DFT results

formula, symmetry, system, method, result
Fe2Co4AlGa, "P4/nmm, no. 129", (2+2) SL, r2SCAN, formation energy from the elements -0.3 eV atom⁻¹
Ta3Ru, Cmcm, -, PBEsol, DOS within ~0.4 eV of E_F 0.571 states/eV per atom